DFT results

ωB97M-V/C-PCM//B3LYP-D4 predicts that the breaking of the Si-O bond in a cluster model of SiO₂, SiF₃-OSi(OH)F₂, on reaction with HF in the aqueous phase (associative attack at 1 molar etchant, with 3 more water molecules included explicitly) (remark: this method missed its lab check) has an activation free energy at 25 °C (largest rise from the reactants or any earlier minimum) of 29.8 kJ/mol and a log10 of the Eyring rate constant per bond (s⁻¹) at 25 °C and 1 M etchant of 7.6. rev-vdW-DF2 predicts that COOH adsorbed on the ScSi (010) face terminated by scandium and silicon (c axis shortest, b axis longest) (remark: the program warned about an electronic state) has a net QTAIM charge on the adsorbate of -0.79 e, a work function change upon adsorption at one adsorbate per 1.16 nm² of 0.15 eV and a maximum harmonic vibrational wavenumber of the adsorbate of 3395 cm^-1. ωB97M-V//ωB97X-D3(BJ) gives the gas-phase ion-pair formation e⁻ + Htfac → CH3C(O)CHCCF3⁺ (as loosely held pieces) + OH⁻ + e⁻ (parent molecule: trifluoroacetylacetone (enol)) (remark: not checked against measurements) a thermochemical reaction threshold ΔE(0 K) of 10.98 eV. TASK predicts that an O vacancy near the SiO₂/4H-SiC(1-100) interface (distance to interface 2 = 0.3 Å, in a-SiO₂, Si coordination number 2) (remark: one site in one model; shallow levels aren't counted) has an equilibrium defect charge for any Fermi-level position in the band gap of 4H-SiC of 0.00 e. r2SCAN on r2SCAN+rVV10 geometries gives an O atom (in ClMoO2; bonded to Mo) of reacted MoO2Cl2 (split into ClMoO2 (on Co) and Cl (on Co)) on clean Co(0001) (θ = 1.19 nm⁻²) (remark: other products may be lower) an initial-state Bader charge of O (no core hole) of -0.80 e, a Bader charge on O in the core-hole state, including the charge of the hole of -0.59 e and a Bader electron gain ΔN of the adsorbate in response to core ionization (overestimates the transferred charge) of 0.94. PBE0-D3(BJ)//ωB97X-D3(BJ) gives dissociative ionization of gaseous (CH₂SiH₃)₂ into SiH₃CHCH₂SiH₃ + H⁺ + 2 e⁻ by electron impact (parent molecule: 1,4-disilabutane) (remark: not checked against measurements) a thermochemical reaction threshold ΔE(0 K) of 17.50 eV. HSE06 ΔSCF predicts that an O atom (bonded to 1 C at 1.41 Å and 1 Si at 1.61 Å with an angle of 115°; 0.7 Å into the amorphous SiO2 from the interface) in a stack of SiO2 on diamond(111) (remark: atoms' shifts narrowly missed their lab check; one small model of the interface) has an oxygen 1s binding energy minus its average over the interior of the amorphous SiO₂ layer of -1.39 eV. r²SCAN predicts that diffusion of the pair of substitutional Fe and a vacancy on Ti sites along the Σ5 (310)[001] symmetric tilt grain boundary in rock-salt TiN (remark: not checked against measurements) has a diffusion barrier along [001] of 3.07 eV, a diffusion barrier along [1-30] of 2.93 eV, a lowest activation energy for migration along the boundary minus that in the bulk of -0.30 eV and a migration barrier in the easiest direction minus the bulk's, plus the segregation energy of -1.35 eV.